Simulation summary

Formula & Symmetry & System & Method & Remark & Surface energy [J/m2] \\
\hline
GaVC2(11-20) slab & P63mc & 4.9 Å thick film & PET-MAD-S 1.6 (machine-learned potential) & - & 1.95 \\
Cs$_2$GeI$_6$ (111) & Fm$\bar{3}$m & 13.1 Å thick film & DFT-PBEsol & - & 0.07 \\
GeSiO4 & I41md & (110) surface, 8.6 Å film & DFT (r2SCAN) & doubtful: it includes the strain energy of another functional's geometry & 1.25 \\
Fe$_2$CoNi (110) & Pmmm & 8.2 Å thick film & MACE-MPA-0 (machine-learned potential) & - & 2.10 \\
Ag$_2$CuSn (100) & Pmmn & 9.4 Å thick film & DFT-PBE & - & 0.62 \\
In$_2$Ga$_2$AlAs$_5$ (11$\bar{2}$0) & R3m & 4.2 Å thick film & DFT-PBE & - & 0.40 \\
SnGe$_2$Te$_3$ (010) & Cm & 8.6 Å thick film & DFT (r2SCAN) & doubtful: it includes the strain energy of another functional's geometry & 0.23 \\
HfWN$_2$ (11$\bar{2}$0) & P$\bar{6}$m2 & 7.3 Å thick film & DFT (r2SCAN) & - & 2.67 \\
Te$_{11}$Se (001) & C2 & 17.7 Å thick film & revPBE & doubtful: it includes the strain energy of another functional's geometry & 0.38 \\
Nb2AlN3 & C2/m & (100) surface, 14.0 Å film & PET-OMat-S (machine-learned potential) & - & 2.40 \\
Ru (11$\bar{2}$0) & - & 9.5 Å thick film & EAM (force field) & - & 3.16 \\
Pb$_6$S$_5$Se (100) & C2/m & 6.4 Å thick film & DFT-PBE & - & 0.48 \\